Computed values

triclinic C6H16Cl4N2O4Pd (P-1, triclinic) by r2SCAN+rVV10 → electron band mass 6.90 mₑ
Cu2MoO4(SeO3) (P21/c) by r2SCAN+rVV10 → electron band mass 10.00 mₑ
monoclinic RbNaHfS3 (C2/c, monoclinic) by r2SCAN+rVV10 → electron band mass 1.40 mₑ
monoclinic AgPO4 (C2/c, monoclinic) by r2SCAN → electron band mass 3.90 mₑ